PBEsol predicts that Cs2Mg2Au2SeS3 (Cm) has a shear modulus (Hill average) of 10.06 GPa, a Young's modulus (Hill average) of 26.41 GPa, a highest zone-centre vibration of the computed cell of 365.6 cm⁻¹, an energy of mixing from CsMgAuS2 and CsMgAuSe2 in the Cmme structure of 1.568 meV/atom, a Poisson's ratio (Hill average) of 0.313 and a longitudinal speed of sound in a polycrystal of 2.602 km/s.